formula; symmetry; functional; slope of wavenumber versus pressure for the highest mode at the Brillouin zone centre [cm⁻¹ per GPa]; Gruneisen parameter of the highest-frequency Gamma-point phonon; pressure coefficient of the highest-frequency Raman mode [cm⁻¹ per GPa]; lowest mode Grüneisen parameter among Γ-point phonons above 50 cm⁻¹; bulk modulus under hydrostatic pressure [GPa]; highest zone-centre vibrational wavenumber excluding the longitudinal-optical (LO) shift [cm^-1]
K2MgC2O6; No. 166; r²SCAN; 6.97; 0.27; 6.05; -0.05; 55; 1444